Task: estimate the PET-OMat-S (machine-learned potential) result for Ti4CrGe3 [I4/mcm, #140].
Answer: E_form -0.6 eV atom⁻¹

Q: What does GGA-PBEsol give for NbVAl2 [P4/mmm, #123]?
A: The E_form is -0.3 eV atom⁻¹.

Q: What does PET-OMat-S (machine-learned potential) give for Ru5Ni2Al7 [P4/mmm, #123]?
A: The E_form is -0.7 eV atom⁻¹.

Task: estimate the r²SCAN result for Nb2Ir2GaBi [I-42d, #122].
Answer: E_form -0.5 eV atom⁻¹

Task: estimate the DFT-LDA result for MgIrP [Pnma, #62] (remark: doubtful: it includes the strain energy of another functional's geometry).
Answer: E_form -0.7 eV atom⁻¹

Task: estimate the HSE result for MgIr4 [I4/m, #87] (remark: doubtful: it includes the strain energy of another functional's geometry).
Answer: E_form -0.2 eV atom⁻¹

Q: What does HSE give for Zr4Ta2C5 [C2/m, #12] (remark: doubtful: it includes the strain energy of another functional's geometry)?
A: The E_form is -1.0 eV atom⁻¹.

Task: estimate the r²SCAN result for Ca4Ag16BiSb3 [P-43m, #215].
Answer: E_form -0.2 eV atom⁻¹

Q: What does r²SCAN give for Ni2Pt2Ag5 [Immm, #71]?
A: The E_form is 0.1 eV atom⁻¹.

Q: What does GGA-PBEsol give for LiAl4InS4Se4 [P-42m]?
A: The E_form is -0.9 eV atom⁻¹.

Q: What does HSE give for ordered Mg0.5Zn0.5S [Pmn21, #31]?
A: The E_form is -1.3 eV atom⁻¹.

Task: estimate the HSE result for ordered AlAs0.6Sb0.4 [R3m, #160].
Answer: E_form -0.5 eV atom⁻¹

Q: What does mBEEF give for Ba2CuO4 [I4/mmm, #139] (remark: doubtful: it includes the strain energy of another functional's geometry)?
A: The E_form is -2.0 eV atom⁻¹.

Task: estimate the HSE result for Sc2PtSn [P21/m] (remark: doubtful: it includes the strain energy of another functional's geometry).
Answer: E_form -1.1 eV atom⁻¹

Q: What does r²SCAN give for BaAg5Ga2 [Immm, #71]?
A: The E_form is -0.1 eV atom⁻¹.

Q: What does GGA-PBEsol give for Mg2In6Ga [Immm, #71]?
A: The E_form is 0.0 eV atom⁻¹.